Computed values

Calculations on SrCuSF [P4/nmm] with r2SCAN yield a median photon energy of the optical transitions of 6.815 eV.
With PBEsol, we obtain for Ba3CdO4 [Amm2] (with the lattice vectors of Ba3PbO4) a median photon energy of the optical transitions of 6.029 eV.
With PBEsol, we obtain for CsCaSbCl6 [P312] ((0001) plane strained biaxially by -0.5%) a median photon energy of the optical transitions of 7.133 eV, a strain energy of 0.215 meV atom⁻¹ and an average of the two in-plane principal stresses (tension taken as positive) of -0.129 GPa.
Calculations on CsAgCdS2 [I-4m2] with mTASK yield a median photon energy of the optical transitions of 7.758 eV.
With PBEsol, we obtain for LaNa3Te3 [R-3] a median photon energy of the optical transitions of 4.177 eV.
With r2SCAN, we obtain for BeZrIrAl [F-43m] a median photon energy of the optical transitions of 2.928 eV.
With r2SCAN, we obtain for CaCu2SiTe3S [Pc] a median photon energy of the optical transitions of 4.296 eV.
With r2SCAN, we obtain for Rb2KNb3O9 [P3m1] (at a pressure of 3 GPa) a median photon energy of the optical transitions of 6.449 eV.